1. Co (space group P63/mmc), cleavage through a sheet of V on Co sites in the (0001) plane, 4.78 V per nm² or 1 per 4 primitive cells of the plane, neutral cell, cut between atomic planes 1.98 Å apart: r2SCAN on rescaled PBEsol geometries (remark: not checked against measurements) change in rigid work of separation per V atom relative to the pure crystal 0.00 eV, rigid-block cohesive strength estimated at the separation of maximum traction in PBEsol 33.6 GPa, relative change in maximum cleavage stress compared with the pristine crystal, estimated at the PBEsol peak-stress separation -3.4 %